Task: estimate the DFT (r2SCAN) result for tetragonal zirconium germanate (I4₁/a, no. 88) (under biaxial strain of -1.5% in the (001) plane, other dimensions fixed).
Answer: conduction-band effective mass 1.05 m0

Task: estimate the DFT (r2SCAN) result for GeS2 (P21/c) (on the lattice of SiS2).
Answer: conduction-band effective mass 0.82 m0

Task: estimate the DFT (PBEsol) result for Cd8SeTe7 (Pmm2).
Answer: conduction-band effective mass 0.05 m0

Task: estimate the SCC-DFTB+LJ (tight binding) result for triclinic C₄₀H₂₄S₂ (P1̄, no. 2) (external pressure of 1 GPa) (remark: doubtful).
Answer: conduction-band effective mass 3.44 m0